First-principles data

r2SCAN predicts that TiGeSb (P4/nmm) has an absorption cross section per particle volume (C_abs/V) for a small sphere immersed in water, 400 to 700 nm of 7.3 μm²/μm³ and an absorption cross section per particle volume (C_abs/V) for a small sphere immersed in water, 700 to 1350 nm of 4.2 μm²/μm³.
r2SCAN predicts that Ti4Ir2Zn3 (C2/m) has an absorption cross section per particle volume (C_abs/V) for a small sphere immersed in water, 400 to 700 nm of 13 μm²/μm³ and an absorption cross section per particle volume (C_abs/V) for a small sphere immersed in water, 700 to 1350 nm of 4.6 μm²/μm³.
r2SCAN predicts that PuMgRuRh (F-43m) has an absorption cross section per particle volume (C_abs/V) for a small sphere immersed in water, 400 to 700 nm of 13 μm²/μm³ and an absorption cross section per particle volume (C_abs/V) for a small sphere immersed in water, 700 to 1350 nm of 4.3 μm²/μm³.
r2SCAN gives Au2SbSe (R-3m) an absorption cross section per particle volume (C_abs/V) for a small sphere immersed in water, 400 to 700 nm of 14 μm²/μm³ and an absorption cross section per particle volume (C_abs/V) for a small sphere immersed in water, 700 to 1350 nm of 2.8 μm²/μm³.
r2SCAN gives Au2NiAl (P4mm) an absorption cross section per particle volume (C_abs/V) for a small sphere immersed in water, 400 to 700 nm of 23 μm²/μm³ and an absorption cross section per particle volume (C_abs/V) for a small sphere immersed in water, 700 to 1350 nm of 4.3 μm²/μm³.
r2SCAN gives RhZn2Ge2 (C2/m) an absorption cross section per particle volume (C_abs/V) for a small sphere immersed in water, 400 to 700 nm of 12 μm²/μm³ and an absorption cross section per particle volume (C_abs/V) for a small sphere immersed in water, 700 to 1350 nm of 3.4 μm²/μm³.
r2SCAN gives BaAgIn2 (R-3m) an absorption cross section per particle volume (C_abs/V) for a small sphere immersed in water, 400 to 700 nm of 18 μm²/μm³ and an absorption cross section per particle volume (C_abs/V) for a small sphere immersed in water, 700 to 1350 nm of 8.6 μm²/μm³.
r2SCAN gives Zn5Ge (Cmmm) an absorption cross section per particle volume (C_abs/V) for a small sphere immersed in water, 400 to 700 nm of 4.6 μm²/μm³ and an absorption cross section per particle volume (C_abs/V) for a small sphere immersed in water, 700 to 1350 nm of 1.2 μm²/μm³.
r2SCAN gives Y2Ir3Pd2B4 (Fmmm) an absorption cross section per particle volume (C_abs/V) for a small sphere immersed in water, 400 to 700 nm of 17 μm²/μm³ and an absorption cross section per particle volume (C_abs/V) for a small sphere immersed in water, 700 to 1350 nm of 6.8 μm²/μm³.
r2SCAN gives Hf3NbRu2 (P4/mmm) an absorption cross section per particle volume (C_abs/V) for a small sphere immersed in water, 400 to 700 nm of 13 μm²/μm³ and an absorption cross section per particle volume (C_abs/V) for a small sphere immersed in water, 700 to 1350 nm of 4.3 μm²/μm³.
r2SCAN gives TiNiRhGe (I-4m2) an absorption cross section per particle volume (C_abs/V) for a small sphere immersed in water, 400 to 700 nm of 9.6 μm²/μm³ and an absorption cross section per particle volume (C_abs/V) for a small sphere immersed in water, 700 to 1350 nm of 3.0 μm²/μm³.
r2SCAN gives CeCr2Al20 (Fd-3m) an absorption cross section per particle volume (C_abs/V) for a small sphere immersed in water, 400 to 700 nm of 11 μm²/μm³ and an absorption cross section per particle volume (C_abs/V) for a small sphere immersed in water, 700 to 1350 nm of 2.5 μm²/μm³.
r2SCAN gives Sc3Ag2Ga (P4/mmm) an absorption cross section per particle volume (C_abs/V) for a small sphere immersed in water, 400 to 700 nm of 22 μm²/μm³ and an absorption cross section per particle volume (C_abs/V) for a small sphere immersed in water, 700 to 1350 nm of 7.0 μm²/μm³.
r2SCAN predicts that Pu5Os3 (I4/mcm) has an absorption cross section per particle volume (C_abs/V) for a small sphere immersed in water, 400 to 700 nm of 11 μm²/μm³ and an absorption cross section per particle volume (C_abs/V) for a small sphere immersed in water, 700 to 1350 nm of 3.6 μm²/μm³.
r2SCAN gives Zr8Cu3Zn (P4/mmm) an absorption cross section per particle volume (C_abs/V) for a small sphere immersed in water, 400 to 700 nm of 14 μm²/μm³ and an absorption cross section per particle volume (C_abs/V) for a small sphere immersed in water, 700 to 1350 nm of 4.6 μm²/μm³.
r2SCAN gives Mg2Zn6Ga (P-3m1) an absorption cross section per particle volume (C_abs/V) for a small sphere immersed in water, 400 to 700 nm of 5.6 μm²/μm³ and an absorption cross section per particle volume (C_abs/V) for a small sphere immersed in water, 700 to 1350 nm of 2.0 μm²/μm³.
r2SCAN gives Mn2CuSb3 (P-4m2) an absorption cross section per particle volume (C_abs/V) for a small sphere immersed in water, 400 to 700 nm of 12 μm²/μm³ and an absorption cross section per particle volume (C_abs/V) for a small sphere immersed in water, 700 to 1350 nm of 4.2 μm²/μm³.
r2SCAN predicts that Hf4Bi2SbP (P-3m1) has an absorption cross section per particle volume (C_abs/V) for a small sphere immersed in water, 400 to 700 nm of 13 μm²/μm³ and an absorption cross section per particle volume (C_abs/V) for a small sphere immersed in water, 700 to 1350 nm of 5.5 μm²/μm³.
r²SCAN+rVV10 gives CaAgSb (P6_3/mmc) an absorption cross section per particle volume (C_abs/V) for a small sphere immersed in water, 400 to 700 nm of 9.4 μm²/μm³ and an absorption cross section per particle volume (C_abs/V) for a small sphere immersed in water, 700 to 1350 nm of 0.86 μm²/μm³.
r2SCAN predicts that Ti6O2N (P-31m) has an absorption cross section per particle volume (C_abs/V) for a small sphere immersed in water, 400 to 700 nm of 13 μm²/μm³ and an absorption cross section per particle volume (C_abs/V) for a small sphere immersed in water, 700 to 1350 nm of 4.8 μm²/μm³.
r2SCAN predicts that SrPd11Si (C2/m) has an absorption cross section per particle volume (C_abs/V) for a small sphere immersed in water, 400 to 700 nm of 17 μm²/μm³ and an absorption cross section per particle volume (C_abs/V) for a small sphere immersed in water, 700 to 1350 nm of 4.9 μm²/μm³.
r2SCAN predicts that Zr3Zn2In (P4/mmm) has an absorption cross section per particle volume (C_abs/V) for a small sphere immersed in water, 400 to 700 nm of 15 μm²/μm³ and an absorption cross section per particle volume (C_abs/V) for a small sphere immersed in water, 700 to 1350 nm of 5.6 μm²/μm³.
r2SCAN gives cubic Laves phase GdIr2 an absorption cross section per particle volume (C_abs/V) for a small sphere immersed in water, 400 to 700 nm of 11 μm²/μm³ and an absorption cross section per particle volume (C_abs/V) for a small sphere immersed in water, 700 to 1350 nm of 2.9 μm²/μm³.
r2SCAN predicts that WNi3 (Pmmn) has an absorption cross section per particle volume (C_abs/V) for a small sphere immersed in water, 400 to 700 nm of 7.1 μm²/μm³ and an absorption cross section per particle volume (C_abs/V) for a small sphere immersed in water, 700 to 1350 nm of 2.7 μm²/μm³.